DFT results

Within HSE, W3Te2Se4 in Cm, monoclinic is found to have a computed direct band gap of 1.73 eV and a computed band-gap energy (incl. SOC) of 1.28 eV. Li3BiZn2O6 in Fddd, orthorhombic was studied in r2SCAN+rVV10, where its bulk modulus B equals 115 GPa. Within HSE06+D3, AlSe in P63/mmc is found to have a computed band gap Eg of 1.62 eV. Ni2InPb2Bi4 in Pmn2_1, orthorhombic was studied in r²SCAN, where its modulus of rigidity equals 5 GPa and its Young's modulus of elasticity equals 15 GPa. Be2B2O5 in C2/c, monoclinic was studied in r2SCAN, with faces that a learned potential relaxed and DFT didn't, where its 5 nm particle formation energy from slabs optimized with a machine learning potential rather than DFT equals -2.640 eV atom⁻¹. The (112) surface plane of LaNiPdP2 in P4/nmm, tetragonal (without spin polarization) was studied in r²SCAN, where its surface energy γ equals 1.09 J/m². Within r²SCAN, Co2GaGe in P2_1, monoclinic is found to have a bulk modulus B of 176 GPa. Within r²SCAN, CaBeGe in P4/nmm is found to have a cell volume per atom of 18.6 Å3/atom.